Calculated properties

compound  symmetry  system  functional  remark  lowest eigenvalue of the elastic dipole tensor in charge state +2, with the Fermi level at the VBM (positive for lattice expansion) [eV]  middle eigenvalue of the elastic dipole tensor, charge state +2, E_F at the valence band maximum (positive for lattice expansion) [eV]  largest elastic dipole eigenvalue at charge +2, Fermi energy at the valence-band maximum (positive if the lattice expands) [eV]
wurtzite GaN  #186  Ag at an interstitial site (Ag_i), most stable configuration of each charge state  r2SCAN  not checked against measurements  24.8  25.5  26.6